tetragonal YbCuAs₂ (space group P4/nmm, No. 129), (100) slab, 7.8 Å thick film | r²SCAN | average nearest-neighbor distance: 2.532 angstrom | film thickness t from the outermost nuclear positions: 6.541 angstrom | min. internuclear distance: 2.301 angstrom